Crystal & Case & Method & Remark & Result \\
\hline
free-standing monolayer 2H-WTe2 & - & HSE & such values missed their lab check & valence band maximum relative to the vacuum level -5.00 eV \\
short-circuited Ta(110)/HfO$_2$(001)/Ta(110) capacitor with a polar Pca2_1 film & 8 cation planes thick, bcc Ta strained to fit the film, abrupt single-domain model, polarization counted from cubic fluorite, at the interface that the polarization points toward & r2SCAN+rVV10 & not checked against measurements & areal density of contacts from the film's O to the electrode's Ta 8.9 per nm²; shortest length of contacts from the film's O to the electrode's Ta 2.02 Å; mean length of contacts from the film's O to the electrode's Ta 2.09 Å; areal density of contacts from the film's Hf to the electrode's Ta 36.9 per nm²; shortest length of contacts from the film's Hf to the electrode's Ta 2.92 Å; mean length of contacts from the film's Hf to the electrode's Ta 3.45 Å \\